Computed values

* monoclinic Ge6SSe3Te2 (C2/m, no. 12), at 3 GPa: DFT-r2SCAN volume 22.2 Å³ per atom